DFT results

With r2SCAN, we obtain for the 11 O atoms (those within 4 Å of the defect) at an O vacancy (charge +2; the missing O was bonded to 1 In and 2 Ga; nearest metals Ga at 1.9 Å, Ga at 2.0 Å, In at 2.4 Å, Ga at 3.3 Å and Ga at 3.5 Å) in amorphous InGaZnO4 of low density (4.75 g/cm³) (remark: not checked against measurements; a learned potential made the glass; without the cell's charged background, about 0.2 eV higher per unit of positive charge) a mean initial-state O 1s binding-energy shift (relative to the same atoms without the defect) of 0.50 eV. With harmonic transition-state theory on optB88-vdW//rev-vdW-DF2, we obtain for the reaction Al(Me-amd)I2* → Al(Me-amd)I* + I* on Al/Sc-terminated Al3Sc(111) (Me-amd: N,N'-dimethylacetamidinate) (remark: the same calculation in rev-vdW-DF2 missed its lab check on barriers; an adsorbate has partly split) a log10 of the forward rate constant in s⁻¹ (200 °C) of 11.6, a log10 of the forward rate constant in s⁻¹ (300 °C) of 11.7 and a log10 of the forward rate constant in s⁻¹ (400 °C) of 11.8. With r2SCAN on HSE06 geometries, we obtain for a vacancy of N next to interstitial H in β-Si3N4 in P63/m (charge -1, spin 1/2, on the N site with 3 Si at a mean 1.74 Å, about C1 symmetry) (remark: this charge is never the stable one) a net spin on all the H atoms of 0.08 electrons, a net spin on all the N atoms of 0.27 electrons and a net spin on all the Si atoms of 0.65 electrons. With HSE06 on r2SCAN geometries, we obtain for amorphous MgAl2O4 with one added Cu atom (q = +2, EF = Eg/2 above the VBM, average of the lowest-energy sites of all cells) (remark: not checked against measurements; a learned potential made the glass) a solution energy (against a free Cu atom) of -1.09 eV. Calculations on P21/c ZrO2 with 12.5% of the cations replaced by Al and 12.5% by Ta (cell and ions relaxed to zero stress, single Zr24Al4Ta4O64 SQS cell) with r2SCAN (remark: not checked against measurements) yield a calculated band gap (counting any defect levels) of 3.89 eV. With r2SCAN + transition-state theory with r2SCAN vibrations, we obtain for the Zr adatom on Si/Zr-terminated C49 ZrSi2(001) (ideal cut) (remark: this method missed its lab check on pure metals' adatoms; its lowest form is Zr on Si's site plus Si adatom; a lower path may exist; uses lower magnetic states in which it wasn't relaxed; this ideal face wouldn't be stable in equilibrium) a log10 of the defect's own diffusion coefficient in cm²/s at 300 °C (across [100]) of -30.2, a log10 of the surface mass-transport diffusivity δD in cm³/s at 100 °C (across [100], stoichiometric crystal) of -79.4, a log10 of the surface mass-transport diffusivity δD in cm³/s at 300 °C (across [100], stoichiometric crystal) of -54.5 and a log10 of the surface mass-transport diffusivity δD in cm³/s at 400 °C (across [100], stoichiometric crystal) of -47.6. With transition-state theory on RPBE//r2SCAN+rVV10, we obtain for the reaction Cl* + H* → HCl(g) (recombinative desorption) at neighbouring atoms of two dimers in one row (Ge-Cl and Ge-H) on otherwise bare Si0.5Ge0.5(001)-2×1 surface, biaxially strained by −2.0% to match the in-plane lattice of Si (2.36 nm² supercell) (remark: r2SCAN+rVV10 missed its lab check on barriers; one random arrangement of the alloy; the products lie above the transition state; the saddle may be that of another motion) a log10 of the rate constant of crossing the barrier in s⁻¹ (400 °C) of 6.0, a log10 of the rate constant of crossing the barrier in s⁻¹ (600 °C) of 7.9, a log10 of the rate constant of crossing the barrier in s⁻¹ (800 °C) of 9.1 and a log10 of the rate constant of crossing the barrier in s⁻¹ (1000 °C) of 10.0. Calculations on the reaction Ti(CH3)Cl3(g) + 7/2 SiH3N(CH3)2(g) → TiSi2(s) + 7/2 CH3NCH2(g) + 3/2 SiCl2(g) + 13/2 H2(g) + CH4(g) with r2SCAN+rVV10//rev-vdW-DF2 (remark: this method missed its lab check, putting depositions too far uphill) yield an electronic reaction energy of 6.98 eV, a reaction free energy with each gas at 1 bar (200 °C) of 1.51 eV, a reaction free energy with each gas at 1 bar (300 °C) of 0.54 eV and a reaction free energy with each gas at 1 bar (400 °C) of -0.44 eV.